Computed values

| crystal | space group | functional | volume per atom [Å³/atom] |
|---|---|---|---|
| NaNiPS$_{4}$ | I4/mcm, no. 140 | r²SCAN | 23 |
| Cu$_{5}$PdCl$_{12}$ | P$\bar{1}$, no. 2 | r²SCAN+rVV10 | 22 |
| Tl2BiPuS4 | P2/m | r²SCAN+rVV10 | 27 |
| WFeB2 | Amm2 | r²SCAN | 9 |